Simulation summary

fluorinated wurtzite ZnO(10-10), with 11.9 F per nm², Cl atom (bonded to 3 Zn of the surface) of reacted MoO2Cl2 (split into ClMoO2 (on F, O and Zn) and Cl (on Zn)), adsorbate coverage of 0.75 per nm² / HSE06 ΔSCF on r2SCAN+rVV10 geometries (remark: its lab check passed, but had no case like this; the surface is metastable, as it has a lower form; other products may be lower) / BE(Cl 2p3/2) relative to E_vac of the surface prior to adsorption (single-line experimental calibration): 206.11 eV
gas-phase reaction SiCl3(NCO) → SiCl3 + NCO / a collision-limit estimate on ωB97M-V//PBE0-D3(BJ) (remark: not checked against measurements) / log10 of an upper bound on the high-pressure rate constant in s⁻¹ at 200 °C: -36.4 / log10 of an upper bound on the high-pressure rate constant in s⁻¹ at 300 °C: -26.9 / log10 of an upper bound on the high-pressure rate constant in s⁻¹ at 400 °C: -20.1
SiO2 on relaxed Si0.5Ge0.5(001), O atom (bonded to 2 Si at 1.59 to 1.66 Å with an angle of 134°; 3.4 Å from the defect's centre; 1.5 Å into the amorphous SiO2 from the interface) at a Ge dangling bond (backed by two Si and one Ge) (charge -1; 0.3 Å into the Si0.5Ge0.5 from the interface) in a stack / HSE06 ΔSCF (remark: atoms' shifts narrowly missed their lab check; one small model of the interface; the alloy is an ordered stand-in) / O 1s core-level shift relative to the same atom in the defect-free structure: -0.79 eV
gaseous Mg(tBu)Cl⁻, doublet, anion of: (tert-butyl)chloromagnesium / ωB97X-D3(BJ) / magnesium–carbon distance (centre to ligand): 2.174 Å / internuclear separation R(Mg–Cl): 2.324 Å / C–Mg–Cl angle: 113 °
β-Si3N4 in P63/m, N on Si's site, net spin 0 μB at charge -3 and 1 μB at charge -4, in a metastable form at charge -3 / r²SCAN (remark: one charge is never the lowest (negative U); the same atoms are lower as another defect; an unsure charge correction; this method missed its lab check) / E(3-/4-) - E_VBM: 3.52 eV / E_CBM - E(3-/4-): 1.47 eV
OH-terminated amorphous SiO2 (4.1 OH nm⁻²), reaction O-[C3H9Si]* + RuCpEt(CO)2 → O-Ru(C5H5)(CO)2* + [C3H9Si]Et (RuCpEt(CO)2 = dicarbonyl(cyclopentadienyl)(ethyl)ruthenium) at a full inhibitor layer of (dimethylamino)trimethylsilane (bound by SiMe3(NMe2) + H* → SiC3H9* + C2H7N; 2.8 per nm²), less one molecule per cell,, 1.45 nm² periodic slab model / HSE06-D3(BJ)//r2SCAN+rVV10 (remark: not checked against measurements; from a constrained structure, not a true saddle; one patch of a glass that a learned potential made; the slab has a lower form) / ΔETS (vs. separated reactants): 4.46 eV / reaction barrier from the adsorbed state: 5.26 eV
CoSi2 in Fm-3m, Au migration by the vacancy mechanism, on Si's site, paired with a vacancy of Si / RPBE on r2SCAN geometries (remark: not checked against measurements; activation energies built on it missed their lab check) / migration energy for three-dimensional diffusion: 1.25 eV / highest saddle-point energy for solute jumps, relative to the most stable solute–vacancy pair: 1.29 eV
bare Cu(111) slab, tricarbonyl(trimethylenemethane)ruthenium adsorbed on a full inhibitor layer of acetylacetone (enol) (bound by Hacac → C5H7O2* + ½ H2; 2.7 per nm²), 1.48 nm² periodic slab model / r2SCAN+rVV10 (remark: it binds more strongly between the inhibitors) / minimum O(molecule)–H(inhibitor) distance: 2.49 Å / vertical distance of the precursor's Ru above the undisturbed layer's highest heavy atom: 3.5 Å / net molecular charge in the adsorbed state (Bader partitioning): -0.02 e
amorphous oxide with a metal composition of In:Ga:Zn = 3:2:1, O atom (bonded to 3 In; 1.65 Å from the defect) at an O vacancy holding two H (charge +2; as one H on metal and a hydroxyl; the missing O was bonded to 2 In, 1 Ga and 1 Zn; nearest metals Ga at 1.9 Å, Zn at 2.4 Å, In at 2.7 Å, In at 3.0 Å and In at 3.7 Å) / r²SCAN (remark: such values missed their lab check; a learned potential made the glass) / oxygen-17 quadrupolar coupling C_Q: 3.14 MHz / asymmetry parameter of the nuclear quadrupole interaction: 0.27
gas-phase reaction ZnHBr → ZnBr + H / CCSD(T)//PBE0-D3(BJ) / DH_298 (bond dissociation enthalpy): 337.8 kJ/mol
diffusion of oxygen in bulk molybdenum / r²SCAN (remark: this method missed its lab check; the saddle lies below the minimum in this method, so it's no true barrier) / activation enthalpy of diffusion, including any defect formation enthalpy: -0.02 eV
4H-silicon carbide, complex formed by magnesium at the silicon position and a carbon vacancy, 4H polytype, charge +1, spin 1/2, on the hexagonal site of Si and the quasi-cubic site of C, about C1 symmetry, nucleus: Si with 4 C at 1.86 to 1.89 Å, 1.86 Å from the atom with the most spin / DD-PBE0 on HSE06 geometries (remark: the isotropic part lacks core polarization) / isotropic HFCC of ²⁹Si: 23.2 MHz / ²⁹Si dipolar hyperfine coupling T (A∥ = a_iso + 2T): -0.22 MHz
(11-20) surface of α-AlF3, reaction Al* + 3 F* + 2 Al(CH3)3(g) → Al vacancy + 3 AlF(CH3)2(g) at a top Al atom (originally bonded to 5 F), in-plane supercell area: 1.39 nm2 / rev-vdW-DF2//r2SCAN+rVV10 (remark: r2SCAN+rVV10 missed its lab check on which materials etch) / overall reaction energy, normalized per atom removed: 2.95 eV
amorphous oxide with a metal composition of In:Ga:Zn = 1:4:1, Zn atom (bonded to 5 O; 3.84 Å from the defect) at an O vacancy holding one H (charge -1; as H on metal; the missing O was bonded to 1 In and 2 Ga; nearest metals Ga at 1.5 Å, In at 1.6 Å, Ga at 2.3 Å, Ga at 3.3 Å and Zn at 3.6 Å) / HSE06 on r2SCAN geometries (remark: such values missed their lab check; a learned potential made the glass; metals trap two of the electrons, and in HSE06 such forms are almost never as stable as charge +1) / C_Q(⁶⁷Zn): -17.0 MHz
PF2 adsorbed on Al/Co-terminated CoAl(110) / RPBE//rev-vdW-DF2 (remark: the same calculation in rev-vdW-DF2 missed its lab check) / E_f [HF(g)/PH3(g)/H2(g) reference]: -2.10 eV
GaAs(110), with one OH on each top Ga and one H on each top As, band of the O-H stretch of OH bonded to Ga (6 modes per cell), 1.4 nm² cell / GGA-PBEsol (remark: not checked against measurements) / IR intensity per cell with the field normal to the surface: 64 km/mol